First-principles data

Compound & Symmetry & Functional & Average volume per atom [Å^3/atom] \\
\hline
Li2ClBr & R-3m & HSE06 hybrid DFT & 18.6 \\
Al1 Co1 Ni1 Ti1 & Pmmm, #47 & EAM (force field) & 13.9 \\
As3 B4 Ga1 P1 Sb1 & P1, #1 & SG4 & 15.4 \\
Cd4S3Se & I4/mmm & LAK & 22.2 \\